formula; case; method; remark; result
InGaZnO4 in the amorphous state; "O atom (bonded to 3 In and 1 Zn; 3.91 Å from the defect) at interstitial H (charge -1; as H on metal; nearest metals Ga at 1.6 Å, Zn at 1.8 Å, Zn at 2.9 Å, Zn at 3.2 Å and Zn at 3.3 Å)"; r²SCAN; "such values missed their lab check; a learned potential made the glass; the structure isn't a minimum in HSE06; usually not the lowest form at this charge"; "quadrupole coupling C_Q of ¹⁷O 3.28 MHz; field-gradient asymmetry η 0.21"
amorphous In-Ga-Zn oxide (In:Ga:Zn = 5:1:3); "O atom (bonded to 3 In and 1 Zn; 2.72 Å from the defect) at an O vacancy holding two H (charge +2; as one H on metal and a hydroxyl; the missing O was bonded to 3 In and 1 Zn; nearest metals In at 2.0 Å, In at 2.5 Å, In at 2.6 Å, Zn at 2.6 Å and In at 3.6 Å)"; HSE06 on r²SCAN geometries; "such values missed their lab check; a learned potential made the glass"; quadrupole coupling C_Q of ¹⁷O 3.10 MHz
amorphous In-Ga-Zn-O (In:Ga:Zn = 4:2:3); "O atom (bonded to 2 In, 1 Ga and 1 Zn; 3.15 Å from the defect) at an O vacancy holding one H (charge +1; as H on metal; the missing O was bonded to 3 In; nearest metals In at 2.1 Å, In at 2.2 Å, In at 2.4 Å, In at 3.1 Å and In at 3.2 Å)"; LAK on r²SCAN geometries; "such values missed their lab check; a learned potential made the glass; the sign means little, as η is near 1"; quadrupole coupling C_Q of ¹⁷O -2.69 MHz
amorphous In-Ga-Zn-O (In:Ga:Zn = 1:3:2); "O atom (bonded to 2 In and 2 Zn; 2.98 Å from the defect) at interstitial H (charge -1; as H on metal; nearest metals Zn at 1.7 Å, Zn at 2.1 Å, Ga at 2.5 Å, In at 3.2 Å and Zn at 3.4 Å)"; r²SCAN; "such values missed their lab check; a learned potential made the glass; usually not the lowest form at this charge"; "quadrupole coupling C_Q of ¹⁷O -2.45 MHz; field-gradient asymmetry η 0.88"
indium zinc oxide (amorphous, 1 In per 3 Zn); "O atom (bonded to 2 In and 2 Zn; 3.91 Å from the defect) at an O vacancy holding one H (charge +1; as H on metal; the missing O was bonded to 1 In and 3 Zn; nearest metals Zn at 2.0 Å, Zn at 2.0 Å, In at 2.4 Å, Zn at 2.4 Å and Zn at 3.2 Å)"; LAK on r²SCAN geometries; "such values missed their lab check; a learned potential made the glass"; quadrupole coupling C_Q of ¹⁷O 3.34 MHz
amorphous In-Ga-Zn oxide (In:Ga:Zn = 10:1:1); "O atom (bonded to 4 In; 3.86 Å from the defect) at interstitial H (charge +1; as a hydroxyl; nearest metals In at 2.5 Å, In at 2.6 Å, In at 2.6 Å, In at 2.9 Å and In at 3.1 Å)"; r²SCAN; "such values missed their lab check; a learned potential made the glass"; "quadrupole coupling C_Q of ¹⁷O -2.93 MHz; field-gradient asymmetry η 0.53"
amorphous In-Ga-Zn-O (In:Ga:Zn = 1:2:1); "O atom (bonded to 2 In, 1 Ga and 1 Zn; 2.91 Å from the defect) at an O vacancy holding two H (charge +2; as one H on metal and a hydroxyl; the missing O was bonded to 1 Ga and 3 Zn; nearest metals Zn at 1.8 Å, Zn at 1.9 Å, Zn at 2.1 Å, Ga at 2.4 Å and In at 3.4 Å)"; LAK on r²SCAN geometries; "such values missed their lab check; a learned potential made the glass"; quadrupole coupling C_Q of ¹⁷O 2.44 MHz
amorphous In-Ga-Zn-O (In:Ga:Zn = 2:2:1); O atom (bonded to 1 In and 2 Ga at 1.85 to 2.09 Å), quenched structure 6, no defects; LAK on r²SCAN geometries; "such values missed their lab check; a learned potential made the glass"; quadrupole coupling C_Q of ¹⁷O 4.95 MHz
amorphous In-Zn oxide (In:Zn = 1:1); "O atom (bonded to 3 In and 1 Zn; 3.96 Å from the defect) at an O vacancy (charge +2; the missing O was bonded to 3 In and 2 Zn; nearest metals In at 2.0 Å, In at 2.4 Å, Zn at 2.5 Å, Zn at 2.7 Å and In at 2.7 Å)"; r²SCAN; "such values missed their lab check; a learned potential made the glass"; "quadrupole coupling C_Q of ¹⁷O 3.52 MHz; field-gradient asymmetry η 0.66"
Ga2O3 in the amorphous state; "O atom (bonded to 3 Ga; 3.01 Å from the defect) at interstitial H (charge -1; as a hydroxyl; nearest metals Ga at 2.5 Å, Ga at 2.6 Å, Ga at 2.6 Å, Ga at 2.7 Å and Ga at 3.0 Å)"; LAK on r²SCAN geometries; "such values missed their lab check; a learned potential made the glass; metals trap two of the electrons, and in HSE06 such forms are almost never as stable as charge +1"; quadrupole coupling C_Q of ¹⁷O 6.59 MHz
amorphous In-Ga-Zn-O (In:Ga:Zn = 1:1:4); O atom (bonded to 1 In, 1 Ga and 2 Zn at 1.82 to 2.53 Å), quenched structure 4, no defects; r²SCAN with semicore states; "such values missed their lab check; a learned potential made the glass"; quadrupole coupling C_Q of ¹⁷O -3.57 MHz
indium zinc oxide (amorphous, 5 In per 1 Zn); "O atom (bonded to 3 In and 1 Zn; 3.64 Å from the defect) at an O vacancy (charge 0; the missing O was bonded to 4 In; nearest metals In at 2.0 Å, In at 2.1 Å, In at 2.3 Å, In at 2.4 Å and In at 3.5 Å)"; r²SCAN; "such values missed their lab check; a learned potential made the glass; it may ionize in a larger cell"; "quadrupole coupling C_Q of ¹⁷O -2.34 MHz; field-gradient asymmetry η 0.12"
amorphous In-Ga-Zn oxide (In:Ga:Zn = 3:1:1); "O atom (bonded to 1 In, 1 Ga and 2 Zn; 2.86 Å from the defect) at an O vacancy holding two H (charge +2; as one H on metal and a hydroxyl; the missing O was bonded to 3 In and 1 Ga; nearest metals Ga at 1.7 Å, In at 2.3 Å, In at 2.6 Å, In at 2.9 Å and In at 3.3 Å)"; r²SCAN; "such values missed their lab check; a learned potential made the glass"; "quadrupole coupling C_Q of ¹⁷O -2.44 MHz; field-gradient asymmetry η 0.80"
amorphous In-Ga oxide (In:Ga = 2:1); "O atom (bonded to 3 In and 1 Ga; to 2 In and 1 Ga without the defect; 2.81 Å from the defect) at an O vacancy holding two H (charge +2; as one H on metal and a hydroxyl; the missing O was bonded to 3 In and 1 Ga; nearest metals In at 2.1 Å, Ga at 2.1 Å, In at 2.4 Å, In at 2.6 Å and In at 3.3 Å)"; r²SCAN; "such values missed their lab check; a learned potential made the glass"; "quadrupole coupling C_Q of ¹⁷O 4.32 MHz; field-gradient asymmetry η 0.37"
gallium zinc oxide (amorphous, 1 Ga per 1 Zn); "O atom (bonded to 2 Ga and 1 Zn; 3.45 Å from the defect) at an O vacancy holding two H (charge 0; as two H on metals; the missing O was bonded to 2 Ga and 1 Zn; nearest metals Ga at 1.8 Å, Zn at 1.9 Å, Ga at 2.2 Å, Zn at 3.2 Å and Ga at 3.2 Å)"; LAK on r²SCAN geometries; "such values missed their lab check; a learned potential made the glass"; quadrupole coupling C_Q of ¹⁷O 5.67 MHz
amorphous In-Ga-Zn oxide (In:Ga:Zn = 3:1:2); O atom (bonded to 1 In, 1 Ga and 2 Zn at 1.83 to 2.52 Å), defect-free, quenched sample 4; r²SCAN with semicore states; "such values missed their lab check; a learned potential made the glass"; quadrupole coupling C_Q of ¹⁷O 2.62 MHz